At the r²SCAN level, Cd2O8Sn3 [P4_332, no. 212] shows a formation energy per atom of -1.64 eV atom⁻¹. According to r²SCAN, CdIn2Sc [P4/mmm, no. 123] has a formation energy per atom of -0.40 eV atom⁻¹.